First-principles data

Compound, Symmetry, System, Method, Elastic strain energy [meV/atom], ⟨σ_∥⟩ (tension positive) [GPa]
Al4InP3As2, R3m, +1.6% biaxial strain in the (0001) plane, GFN1-xTB (tight binding), 4.617, 2.022
Sc2ZnO4, Fd-3m, +1% biaxial strain in the (001) plane, DFT-PBEsol, 1.719, 2.349